First-principles data

According to MACE-MPA-0 (machine-learned potential), SnGeSi2O8 [Pmmm] (remark: without LO-TO splitting) has a highest zone-center phonon of 907 cm⁻¹. According to MACE-MPA-0 (machine-learned potential), Tl2Y2S3O [No. 6] (remark: without LO-TO splitting) has a highest zone-center phonon of 416 cm⁻¹. At the MACE-MPA-0 (machine-learned potential) level, a sheet of WS2 (remark: without LO-TO splitting) shows a highest zone-center phonon of 421 cm⁻¹. According to PET-OMAD-S (machine-learned potential), NaYAsBr [No. 160] (at 6 GPa) (remark: without LO-TO splitting) has a highest zone-center phonon of 231 cm⁻¹. At the DFT-PBEsol level, CuAu-ordered GaAlN2 [P-4m2] (remark: without LO-TO splitting) shows a highest zone-center phonon of 687 cm⁻¹. According to rev-vdW-DF2, AsTe [No. 225] (+1% biaxial strain in the (001) plane, other dimensions held) (remark: without LO-TO splitting) has a highest zone-center phonon of 129 cm⁻¹. At the PET-OMat-S (machine-learned potential) level, rorisite (CaFCl) [P4/nmm] (remark: without LO-TO splitting) shows a highest zone-center phonon of 328 cm⁻¹. At the SevenNet-0 (machine-learned potential) level, YScN2 [No. 12] (+1.6% uniaxial strain along [100], other dimensions held) (remark: without LO-TO splitting) shows a highest zone-center phonon of 605 cm⁻¹.